- outward O diffusion at the N-terminated (10-11) surface of ε-TaN, initial state: most stable subsurface site down to 2.15 Å, final state: most stable surface site, 1.2 O atoms nm⁻²: rev-vdW-DF2 (remark: not checked against measurements; metastable, as a structure with a displaced host atom lies lower) overall classical barrier height (ZPE excluded) 0.17 eV, ΔE_ZPE (transition state minus initial state) -0.02 eV, attempt frequency at 300 °C 7.7e+12 s⁻¹